Computed values

Within harmonic transition-state theory on RPBE//rev-vdW-DF2, the decomposition of surface-bound AlH3Cl to surface-bound AlH2Cl and hydrogen adatom on Ir(111) (remark: a bond is so stretched that an adsorbate may be little more than its pieces; no saddle was found on the path) is found to have a log10 of the forward rate constant in s⁻¹ (200 °C) of 11.8, a log10 of the forward rate constant in s⁻¹ (300 °C) of 12.1, a log10 of the forward rate constant in s⁻¹ (400 °C) of 12.4 and a log10 of the backward rate constant in s⁻¹ (300 °C, per site at unit coverages) of 12.1.
Within r2SCAN+rVV10, a single Ga adatom on suspended graphene with a Stone–Wales (55-77) defect (at the relaxed adatom position) (remark: the spin state depends on the k-mesh) is found to have a Hirshfeld moment of Ga of 0.08 μB and a net spin moment of 0 μB.
Within ωB97X-D3(BJ), gaseous GeHCl2⁺ (singlet, cation of: dichlorogermyl radical) is found to have a Ge-H distance of 1.515 Å, a Ge-Cl distance (center to ligand) of 2.039 Å, a Cl-Ge-Cl angle of 118 degrees and a Cl-Ge-H angle of 121 degrees.
Within PBEsol on HSE06 geometries, Si(Hf)–N(O) in monoclinic HfO2 (defect charge 0, S = 1/2, O position (4 × Hf, d_avg = 2.20 Å), ~C1 point symmetry) (remark: this charge is never the stable one) is found to have a net spin on all the Hf atoms of 0.02 electrons, a net spin on all the N atoms of 0.67 electrons, a net spin on all the O atoms of 0.31 electrons and a net spin on all the Si atoms of 0.00 electrons.
A C atom (in CH3Al; bonded to 3 H and Al) of reacted AlHMe2 (split into CH4Al (on Ru) and CH3 (on Ru)) on bare Ru(0001) (coverage 0.99 per nm²) was studied in r2SCAN ΔSCF on r2SCAN+rVV10 geometries (remark: its lab check passed, but had no case like this; other products may be lower), where its core-level C 1s binding energy (from the Fermi level, calibrated to one measured line) equals 283.33 eV.
the gas-phase ion-pair formation e⁻ + Ru(PhEt)(dmbd) → Ru(PhEt)⁻ + dmbd⁺ + e⁻ (PhEt: ethylbenzene, dmbd: 2,3-dimethylbutadiene) was studied in r2SCAN-D4//ωB97X-D3(BJ) (remark: not checked against measurements), where its thermochemical threshold energy at 0 K equals 11.29 eV.
a vacuum-separated ZrO2 (001) slab containing 6 cation planes and constructed from the non-centrosymmetric orthorhombic structure (space group Pca2_1) (polar axis c, 1×2 cell, with 2 × (OH⁻ added on the positive face and H⁺ added on the negative face), doped with 1 Ti for Zr per 53 Å² cell, dopants in the middle layers) was studied in LDA on r2SCAN+rVV10 geometries (remark: not checked against measurements; sensitive to the arrangement of H; its sign can depend on which middle layer the dopants took), where its change on doping in the vacuum-level step (polarization's positive face minus polarization's negative face) equals 0.04 eV.
Within rev-vdW-DF2 on r2SCAN+rVV10 geometries, the reaction B-C + NH3 → B-NH2 + H-C of one molecule with one B-C bond in amorphous SiBCN with 8 at.% H (Si28B24N54C8H10 model) (at one 1.72 Å B–C bond selected for a low transition-state energy, attacked B coordinated by 1 N and 2 C, leaving C by 4 B at 87°, 109° and 119° to that bond) (remark: the same calculation in r2SCAN+rVV10 missed its lab check on reaction energies; the glass is a bond-switching model; this glass's gap and easiest reactions may be those of defects) is found to have a reaction energy (from the free gas and the empty glass, negative if favourable) of -1.08 eV.
one N atom replacing one O atom in amorphous In-Ga oxide (In:Ga atomic ratio 1:2) (O site originally coordinated by three Ga at 1.90, 1.90 and 1.97 Å and one In at 2.54 Å) was studied in HISS (remark: a learned potential made the glass; not checked against measurements, and a related check on crystals missed; a single hole may be bound too weakly; one site in one model), where its effective correlation energy U equals -0.77 eV.
Al(Mg) in MgO ([defect] = 1×10²⁰ cm⁻³, q = +1, ignoring scattering from mobile carriers) was studied in r2SCAN + T-matrix and Boltzmann transport (remark: this method missed its lab check on dopants that give free carriers; the defect's scattering is probably a little low), where its lattice thermal conductivity at 300 K (free paths limited by boundaries to 20 nm) equals 18.5 W/(m K), its lattice thermal conductivity at 300 K (free paths limited by boundaries to 100 nm) equals 30.3 W/(m K) and its lattice thermal conductivity at 300 K (free paths limited by boundaries to 1000 nm) equals 41.3 W/(m K).
the aqueous conversion of [Ce(C6H4O2)(H2O)7]⁺ (tricapped trigonal prismatic, doublet, ligand bound by 2 phenolic O) to [Ce(C6H4O2)(H2O)5]⁺ (capped trigonal prismatic, doublet, ligand bound by 2 phenolic O) (balanced by liquid water; ligand, in any protonation state: catecholate) was studied in PBE0-D3(BJ)/SMD//B3LYP-D4 with no outer waters (remark: not checked against measurements), where its standard Gibbs energy change at 25 °C equals -17.4 kJ/mol.
Within r2SCAN+rVV10//rev-vdW-DF2, the reaction MoO2(NH)Cl2* → MoO2(NH)Cl* + Cl* on Mo/N-terminated β-Mo2N(001) (remark: the same calculation in rev-vdW-DF2 missed its lab check) is found to have an activation barrier from the adsorbed reactant of 0.12 eV.